[PBEsol ΔSCF on r²SCAN+rVV10 geometries] amorphous Al2O3 with 7.2 OH per nm², P atom (bonded to 3 O and C) of intact adsorbed BuPO3H2, coverage 0.45 per nm² (remark: its lab check passed, but had no case like this; one small patch, and a learned potential made the glass; the surface is metastable, as it has a lower form): P 2p3/2 BE (vs. E_vac of the adsorbate-free surface, one-point calibration to experiment) = 138.89 eV